We ran transition-state theory on rev-vdW-DF2//r2SCAN+rVV10 on the reaction O-GeCl3* + H2O → O-GeCl2(OH)* + HCl (co-reactant's ligand exchange; following O-H* + GeCl4 → O-GeCl3* + HCl; the grafted Ge is bonded to one O of the surface) on (101)-oriented alpha-cristobalite SiO₂ with a silanol number of 4.9 OH/nm2 (all single silanols) (1.63 nm² supercell) (remark: r2SCAN+rVV10 missed its lab check on barriers) and found that its log10 of the barrier-crossing rate in s⁻¹ per vacant site from the gas phase at 100 °C and 1 Torr is -0.6, its log10 of the barrier-crossing rate in s⁻¹ per vacant site from the gas phase at 200 °C and 1 Torr is -0.4, its log10 of the barrier-crossing rate in s⁻¹ per vacant site from the gas phase at 300 °C and 1 Torr is -0.3, its log10 of the barrier-crossing rate in s⁻¹ per vacant site from the gas phase at 400 °C and 1 Torr is -0.3, its base-10 log of the elementary-step rate constant, in s⁻¹, from the adsorbed initial state at 100 °C is 1.8 and its base-10 log of the elementary-step rate constant, in s⁻¹, from the adsorbed initial state at 200 °C is 3.7. When Ni randomly substituted for Al in Ni₅Al₃ (Cmmm) (Mott two-current model, 6.2 in every 100 lattice sites, equivalent to 17% of Al sites, spins initialized ferromagnetically, lattice vibrations neglected, direction-averaged) is calculated with r2SCAN + Kubo-Greenwood on PBEsol geometries (remark: the extrapolation to zero broadening is over 20% unsure; spin mixing could raise it; this functional tends to overestimate metals' moments), the residual resistivity ρ0 is 62.2 uOhm cm and the concentration-normalised residual resistivity of the defects is 10 μΩ cm per % of sites. When a pair made of a boron substitutional on silicon and a titanium substitutional on silicon (B_Si–Ti_Si) in β-silicon nitride (charge 0, spin 1/2, about Cs symmetry, nucleus: Si with 4 N at 1.73 to 1.76 Å, 3.21 Å from the atom with the most spin, mean of 2 alike) is calculated with hybrid DFT (HSE06), the Voronoi atomic spin population ρ is 0.000 electrons, the s-orbital spin population in the atom's PAW sphere is -0.001 electrons, the atomic p spin population ρp (PAW sphere) is -0.001 electrons and the atomic d spin population ρd (PAW sphere) is 0.001 electrons. When S on N's site next to Ti on Al's site in wurtzite AlN (P63mc) (charge 0, spin 1, about C3v symmetry, nucleus: Al with 4 N at 1.84 to 1.91 Å, 3.19 Å from the atom with the most spin, mean of 6 alike) is calculated with hybrid DFT (HSE06) (remark: the isotropic part lacks core polarization), the principal ²⁷Al hyperfine coupling of smallest magnitude is 1.57 MHz, the principal ²⁷Al hyperfine coupling of second-largest magnitude is 2.40 MHz and the largest-magnitude principal value of the ²⁷Al hyperfine tensor is 3.46 MHz.